ScZn$_2$NO$_2$ in Cmc2$_1$ / PBE0 / lowest optical phonon at the zone centre (negative if imaginary) 124.3 cm⁻¹
CN in Pnnm, uniaxial strain ε = +1% along [010] / DFT (r2SCAN) / lowest optical phonon at the zone centre (negative if imaginary) 301.8 cm⁻¹
Mn$_6$V$_3$NbTa$_2$ in Cmmm, ε$_{biax}$ = +1% in the (010) plane / DFT (r2SCAN) / lowest optical phonon at the zone centre (negative if imaginary) 117.0 cm⁻¹
trigonal ordered Rb0.5Na0.5ZnSb in P-3m1 / GAM / lowest optical phonon at the zone centre (negative if imaginary) 43.10 cm⁻¹
IrAsTe in Pmn2$_1$ / SevenNet-0 (machine-learned potential) / lowest optical phonon at the zone centre (negative if imaginary) 49.15 cm⁻¹
Sn$_2$Ge$_3$C in P3m1, +2.4% (10$\bar{1}$0) biaxial strain, out-of-plane dimension fixed / MACE-MPA-0 (machine-learned potential) / lowest optical phonon at the zone centre (negative if imaginary) 44.62 cm⁻¹
Ti3Cu in Pm-3n / HISS+SOC / lowest optical phonon at the zone centre (negative if imaginary) 132.7 cm⁻¹
Nb8Hf in I4/mmm, on the lattice of Nb8V / DFT (r2SCAN) / lowest optical phonon at the zone centre (negative if imaginary) 94.84 cm⁻¹
WTa$_2$O$_8$ in Cm, in the unit cell of V$_2$WO$_8$ / DFT (PBEsol) / lowest optical phonon at the zone centre (negative if imaginary) -114.7 cm⁻¹ / mean electronic relative permittivity 4.937 / long-wavelength refractive index (mean over directions) 2.222
Al$_3$P$_2$As in I$\bar{4}$m2 / DFT (PBEsol) / lowest optical phonon at the zone centre (negative if imaginary) 101.4 cm⁻¹ / mean lattice thermal conductivity at 300 K 42.67 W/(m K) / lattice thermal conductivity across the c axis at 300 K 48.21 W/(m K) / mean lattice thermal conductivity at 300 K with a single isotope of each element 42.67 W/(m K) / mean electronic relative permittivity 8.714 / long-wavelength refractive index (mean over directions) 2.952
NbHfSi$_2$C$_4$ in P3m1, ε$_{biax}$ = -0.75% in the (0001) plane / DFT (PBEsol) / lowest optical phonon at the zone centre (negative if imaginary) 40.85 cm⁻¹
HgGeSb2 in R-3m, on the lattice of InGeSb2 / optB88-vdW / lowest optical phonon at the zone centre (negative if imaginary) 64.33 cm⁻¹
Al$_4$Se$_3$S$_3$ in Cm / HSE06+D3(BJ) / lowest optical phonon at the zone centre (negative if imaginary) 55.29 cm⁻¹
RuGe$_2$ in C2/m, uniaxial strain ε = +0.5% along [100] / DFT (PBEsol) / lowest optical phonon at the zone centre (negative if imaginary) 120.5 cm⁻¹
Sn$_5$Ni$_4$Ge$_3$ in P$\bar{4}$3m, uniaxial strain ε = +2.4% along [001] / DFT (r2SCAN) / lowest optical phonon at the zone centre (negative if imaginary) 56.51 cm⁻¹
TaW2MoP4 in Amm2 / DFT (PBEsol) / lowest optical phonon at the zone centre (negative if imaginary) 99.30 cm⁻¹ / electron-phonon coupling constant λ 0.301 / electrons' mean free path at 300 K 8.210 nm
Sc2RuIn in P4/mmm, at 1 GPa / DFT (PBEsol) / lowest optical phonon at the zone centre (negative if imaginary) 109.8 cm⁻¹
Be2ZnSSe2 in Cmc21 / DFT (r2SCAN) / lowest optical phonon at the zone centre (negative if imaginary) 84.61 cm⁻¹ / mean electronic relative permittivity 5.609 / long-wavelength refractive index (mean over directions) 2.368
InGaNBi in P3m1 / HSE12s / lowest optical phonon at the zone centre (negative if imaginary) 32.11 cm⁻¹
AgLaOSe in P4/nmm, uniaxial strain ε = +1% along [001] / MACE-MPA-0 (machine-learned potential) / lowest optical phonon at the zone centre (negative if imaginary) 38.43 cm⁻¹
Lu$_4$Ba$_3$O$_9$ in R32 / MACE-MPA-0+D3(BJ) (machine-learned potential) / lowest optical phonon at the zone centre (negative if imaginary) 21.51 cm⁻¹
hexagonal yttrium disilicide, uniaxial strain ε = +1.6% along [0001] / DFT (r2SCAN) / lowest optical phonon at the zone centre (negative if imaginary) 115.7 cm⁻¹
BiTlCl$_6$ in P312 / vdW-DF / lowest optical phonon at the zone centre (negative if imaginary) 26.69 cm⁻¹
GeAlSbSe in P3m1 / DFT-LDA / lowest optical phonon at the zone centre (negative if imaginary) 51.94 cm⁻¹